Calculated properties

SiO₂ (amorphous, surface OH: 4.1 nm⁻²), band of the O-H stretch of hydrogen-bonded OH bonded to Si (the higher in wavenumber of 2 such; one mode per cell) at the reacting site after the step O-H* + O-Hf(OH)3* → (O)2Hf(OH)2* + H2O (earlier: HfCl4 binds at O-H and loses Cl as HCl, then H2O replaces the grafted group's Cl with OH, releasing HCl (three times)), supercell cross-section 1.5 nm²
functional: r2SCAN+rVV10
remark: not checked against measurements; one small patch, and a learned potential made the glass; the product may have lower forms
per-cell infrared absorption intensity for light polarized normal to the surface: 8.5 km/mol